Computed values

Fe2GeO5 in Pnma by PBEsol, with faces that a learned potential relaxed and DFT didn't => formation energy of a 5 nm particle, from slabs that a learned potential relaxed and DFT didn't -1.263 eV per atom
Rb2Mg7Mo12O32 in R-3m by r2SCAN, with faces that a learned potential relaxed and DFT didn't => formation energy of a 5 nm particle, from slabs that a learned potential relaxed and DFT didn't -2.248 eV per atom
InV2Cl6 in P2/m, face: (0 0 1) by r2SCAN+rVV10, with faces that a learned potential relaxed and DFT didn't => formation energy of a 5 nm particle, from slabs that a learned potential relaxed and DFT didn't -1.503 eV per atom
Ti2WZn in Fm-3m, #225, face: (1 0 0) by r2SCAN, with faces that a learned potential relaxed and DFT didn't => formation energy of a 5 nm particle, from slabs that a learned potential relaxed and DFT didn't 0.224 eV per atom
Ba7O15Ti4 in I4/mmm, #139 by r2SCAN+rVV10, with faces that a learned potential relaxed and DFT didn't => formation energy of a 5 nm particle, from slabs that a learned potential relaxed and DFT didn't -3.240 eV per atom
AlO12ScW3 in P213, #198 by r2SCAN, with faces that a learned potential relaxed and DFT didn't => formation energy of a 5 nm particle, from slabs that a learned potential relaxed and DFT didn't -2.583 eV per atom
B8FNSc6 in P3m1, #156 by r2SCAN, with faces that a learned potential relaxed and DFT didn't => formation energy of a 5 nm particle, from slabs that a learned potential relaxed and DFT didn't -1.160 eV per atom
La6CrO12 in R-3 by r2SCAN, with faces that a learned potential relaxed and DFT didn't => formation energy of a 5 nm particle, from slabs that a learned potential relaxed and DFT didn't -3.154 eV per atom
As4Cs4In2Mg in Pccm, #49 by r2SCAN, with faces that a learned potential relaxed and DFT didn't => formation energy of a 5 nm particle, from slabs that a learned potential relaxed and DFT didn't -0.585 eV per atom
InP2Rh2 in I4/mmm, #139, face: (0 0 1) by r2SCAN+rVV10, with faces that a learned potential relaxed and DFT didn't => formation energy of a 5 nm particle, from slabs that a learned potential relaxed and DFT didn't -0.313 eV per atom
Bi2O15Zr6 in P21, #4, face: (4 1 -1) by r2SCAN, with faces that a learned potential relaxed and DFT didn't => formation energy of a 5 nm particle, from slabs that a learned potential relaxed and DFT didn't -3.050 eV per atom
FeB-type lanthanum monosilicide by r2SCAN, with faces that a learned potential relaxed and DFT didn't => formation energy of a 5 nm particle, from slabs that a learned potential relaxed and DFT didn't -0.564 eV per atom
As2Mo2Ta2W3 in I4/mmm, #139 by r2SCAN+rVV10, with faces that a learned potential relaxed and DFT didn't => formation energy of a 5 nm particle, from slabs that a learned potential relaxed and DFT didn't 0.023 eV per atom
Cs2O10S3 in C2/c, #15 by r2SCAN+rVV10, with faces that a learned potential relaxed and DFT didn't => formation energy of a 5 nm particle, from slabs that a learned potential relaxed and DFT didn't -1.665 eV per atom
Hf3KN2O2 in R-3m, #166 by r2SCAN+rVV10, with faces that a learned potential relaxed and DFT didn't => formation energy of a 5 nm particle, from slabs that a learned potential relaxed and DFT didn't -2.234 eV per atom
lithium sulfate in Fd-3m, #227 by r2SCAN, with faces that a learned potential relaxed and DFT didn't => formation energy of a 5 nm particle, from slabs that a learned potential relaxed and DFT didn't -1.936 eV per atom
Er2Au in Pnma by r2SCAN, with faces that a learned potential relaxed and DFT didn't => formation energy of a 5 nm particle, from slabs that a learned potential relaxed and DFT didn't -0.490 eV per atom
BaFS in Cmce, #64 by r2SCAN, with faces that a learned potential relaxed and DFT didn't => formation energy of a 5 nm particle, from slabs that a learned potential relaxed and DFT didn't -2.811 eV per atom
Fe4CoSb4 in I4/m by r2SCAN, with faces that a learned potential relaxed and DFT didn't => formation energy of a 5 nm particle, from slabs that a learned potential relaxed and DFT didn't 0.212 eV per atom
Cs3IrLaO6 in R-3c, #167 by PBEsol, with faces that a learned potential relaxed and DFT didn't => formation energy of a 5 nm particle, from slabs that a learned potential relaxed and DFT didn't -1.652 eV per atom
As3CaKNaTa in Pnma, #62 by r2SCAN, with faces that a learned potential relaxed and DFT didn't => formation energy of a 5 nm particle, from slabs that a learned potential relaxed and DFT didn't -0.635 eV per atom
TcB3O8 in P21 by r2SCAN+rVV10, with faces that a learned potential relaxed and DFT didn't => formation energy of a 5 nm particle, from slabs that a learned potential relaxed and DFT didn't -2.059 eV per atom
O4Sn2Ti in P42/mbc, #135 by PBEsol, with faces that a learned potential relaxed and DFT didn't => formation energy of a 5 nm particle, from slabs that a learned potential relaxed and DFT didn't -2.021 eV per atom
barium molybdate in Ia-3d, #230 by r2SCAN+U+rVV10, with faces that a learned potential relaxed and DFT didn't => formation energy of a 5 nm particle, from slabs that a learned potential relaxed and DFT didn't -2.442 eV per atom